- α-quartz silica (P3221), under biaxial strain of +1% in the (0001) plane: DFT (PBE) static relative permittivity 4.6; vs lab value: unstrained SiO2 (quartz, P3121): static permittivity 4.6 (at 1 kHz)
- Ca2GaTaO6 (I4/m): DFT (PBEsol) static relative permittivity 36.9; vs lab value: Ca2GaTaO6 (complex perovskite): static permittivity 25 (at microwave frequency)